{"formula": "monoclinic FrNb(AsO4)2", "sg": "#12", "xc": "r²SCAN shifted to the HSE06 gap", "index of refraction for b-polarized light (589 nm)": 1.79, "RI at 589 nm (vibration direction 23° from a)": 1.81, "refractive index at 28° from [001] at a wavelength of 589 nm": 1.82}